{"compound": "diamond-cubic Ge", "space_group": "Fd-3m", "system": "substitutional Bi adjacent to substitutional C (BiGe–CGe), at the measured lattice, charge -1, atom: Bi with 3 Ge at 2.71 to 2.73 Å and 1 C at 2.72 Å, part of the defect", "method": "r²SCAN", "Bader charge of Bi (ground state) [e]": 0.32}